Calculated properties

Task: estimate the DD-PBE0 on HSE06 geometries result for the V$_{\mathrm{O}}$–V$_{\mathrm{O}}$ complex in hafnon (hafnium orthosilicate) (charge -1, spin 1/2, about C1 symmetry, nucleus: O with 1 Si at 1.70 Å and 2 Hf at 2.08 to 2.22 Å, 4.08 Å from the atom with the most spin) (remark: this charge is never the stable one; the sign means little, as η is near 1).
Answer: quadrupole coupling eQVzz/h of ¹⁷O -2.93 MHz

Q: What does ωB97M-V/SMD//B3LYP-D4 give for the second intermediate in the aqueous cleavage of the Si-O bond of SiF3-OSi(NH2)3 (a cluster model of silicon oxynitride) by HF2⁻ (3 further explicit waters, etchant at 1 mol/L, associative path; at this point: adduct)?
A: The Si-O Wiberg bond order (bond to the leaving group) is 0.50, the intrinsic atomic orbital charge on the central Si is 1.96 e and the intrinsic atomic orbital charge on the leaving O is -1.01 e.

Task: estimate the PBEsol (partly with r²SCAN force constants) + T-matrix and Boltzmann transport result for Re on Al's site in alpha-Al2O3 (R-3c) (charge +1, 3 unpaired electrons, no free-carrier scattering, 1e20 defects/cm³, averaged over directions) (remark: the same calculation in r2SCAN missed its lab check on dopants that give free carriers; the defect's scattering is probably a little low; leaves out scattering by the defect's spin or reorientation; may not be converged in the phonon mesh).
Answer: lattice thermal conductivity at 200 K 36.3 W/(m K), lattice thermal conductivity at 400 K 18.5 W/(m K) and lattice thermal conductivity at 600 K 13.0 W/(m K)

Task: estimate the transition-state theory on optB88-vdW//r²SCAN+rVV10 result for bis(tert-butylimido)bis(dimethylamido)molybdenum adsorbed on a full inhibitor layer of 3-hexyne (bound by hexyne → C6H9* + ½ H2; 3.4 per nm²) on bare W(110) (1.48 nm² cell) (remark: not checked against measurements; its electronic state is in doubt; with estimated vibrations).
Answer: Arrhenius activation energy of molecular desorption (250 °C) 0.97 eV, log10 of the rate constant of molecular desorption in s⁻¹ (150 °C) 8.2, log10 of the rate constant of molecular desorption in s⁻¹ (250 °C) 10.4 and log10 of the rate constant of molecular desorption in s⁻¹ (350 °C) 11.9

Task: estimate the RPBE//rev-vdW-DF2 result for the dissociation of adsorbed SiI$_{2}$ into adsorbed SiI and I on the Si-terminated (111) surface of C54-phase TiSi$_{2}$ with 17.6 preadsorbed Si atoms per nm² (surface cell area 1.36 nm²) (remark: not checked against measurements; the surface itself rearranges; the layer rearranges into a lower form than its reference; the layer has a lower arrangement that the search missed; the search may have missed a lower arrangement of the layer).
Answer: reaction energy (each species adsorbed separately) -0.26 eV

Task: estimate the r²SCAN-D4//ωB97X-D3(BJ) result for gaseous Mo(O)Me (name: methyloxomolybdenum) (remark: not checked against measurements).
Answer: vertical ionization energy 7.80 eV, adiabatic ionization energy 7.59 eV and vertical electron affinity 0.82 eV

Q: What does r²SCAN on r²SCAN+rVV10 geometries give for the reaction Ta-O + H2O → Ta-OH + H-O of one molecule with one Ta-O bond in Ta$_{2}$O$_{5}$ in the amorphous state (at the bond with the most stable TS found) (remark: barely checked against measurements; a learned potential made the glass; probably about 0.2 eV too low, to judge by coupled cluster on molecules; the search is unsure in glasses with a metal; the attacked bond doesn't fully break; includes the molecule's move from another atom, where it may react more easily)?
A: The activation barrier (from the molecule's lowest state beside the bond) is 0.37 eV.

Task: estimate the r²SCAN+rVV10 result for CF$_{2}$ on O-terminated TiN(111), with 1 ML O in the next-layer N sites and 1/3 of the O atoms capped by H (coverage 1.08 × 10¹⁴ cm⁻², molecular state) (remark: an idealized termination; at best metastable, as a reacted form is lower in r2SCAN+rVV10).
Answer: shortest bond from adsorbate C to surface Ti 2.12 Å, shortest bond from adsorbate C to surface O 1.38 Å and largest change in C-F bond length on adsorption 0.063 Å

Task: estimate the rev-vdW-DF2 result for AlCl3(ads) → AlCl2(ads) + Cl(ads) on Al-terminated γ-TiAl(110).
Answer: Al-Cl distance in the transition state (breaking bond) 3.12 Å, magnitude of the transition state's imaginary frequency (rigid slab) 69 cm-1, net Bader charge on the adsorbate in the transition state -1.55 e and zero-point correction to the forward barrier -0.01 eV

Task: estimate the RPBE//rev-vdW-DF2 result for the reaction Ru(acac)3* → Ru(acac)2* + acac* on Ru(0001) precovered with 1.3 acac per nm² (1.59 nm² cell, acac: acetylacetonate) (remark: the barrier may be too high, as the path starts above the reactants' lowest state; any barrier to entering the layer is left out; DFT didn't follow the whole path).
Answer: energy of the transition state relative to the gas-phase reactant 3.00 eV

Task: estimate the r²SCAN ΔSCF on r²SCAN+rVV10 geometries result for a surface Si atom (bonded to 3 Si, and to N of the adsorbate; 0.4 Å below the adsorbate-free surface's top heavy atom) beside the adsorbed product of the step Hf(NEtMe)4 → Hf(NEtMe)3* + NEtMe* on clean Si(100)-p(2×2) with buckled dimers (surface concentration Γ = 0.85 nm⁻²) (remark: its lab check passed, but had no case like this; the product may have lower forms).
Answer: core-level Si 2p3/2 binding energy (from the vacuum level of the adsorbate-free surface, calibrated to one measured line) 104.93 eV, core-level Si 2p3/2 binding-energy shift (relative to the substrate's own line) 0.69 eV, initial-state part of the Si 2p3/2 shift (relative to the substrate's own line) 0.56 eV and final-state (screening) part of the Si 2p3/2 shift (relative to the substrate's own line) 0.13 eV

Q: What does r²SCAN on r²SCAN+rVV10 geometries give for a surface Cu atom (bonded to 9 Cu, and to Zn of the adsorbate; level with the adsorbate-free surface's top heavy atom; one of 3 alike) beside reacted ZnCl2 (split into ClZn (on Cu) and Cl (on Cu)) on clean Cu(111) surface (surface concentration Γ = 1.14 nm⁻²) (remark: other products may be lower)?
A: The Bader charge of Cu (ground state) is -0.07 e and the Bader charge of Cu (with the core hole, counting its charge) is 0.43 e.